- W(001)/orthorhombic Hf0.5Zr0.5O2/W(001) stack with 6.0 extra O atoms per nm², W atom (bonded to 2 O at 2.08 to 2.09 Å and 7 W at 2.66 to 3.47 Å; 2.8 Å from the defect's centre; in the electrode's outer plane that the polarization points towards) at F on O's site (2.4 Å into the orthorhombic Hf0.5Zr0.5O2 from the electrode's outer plane that the polarization points towards) in a stack: LAK ΔSCF on r2SCAN geometries (remark: atoms' shifts narrowly missed their lab check; one small model of the interface; the stack has a lower, rebuilt form) defect-induced shift in the W 4f binding energy of the same atom -0.12 eV
- 2H-WS2, complex of a Mo-for-W substitution and a S monovacancy, 2H polytype, at the measured lattice, charge 0, atom: W with 5 S at 2.36 to 2.40 Å and 1 Mo at 3.03 Å, 2.4 Å from the defect: PBEsol ΔSCF on r2SCAN geometries (remark: such values missed their lab check, which had only other elements) E_B(W 4f) − E_B(W 4f, perfect crystal) -0.09 eV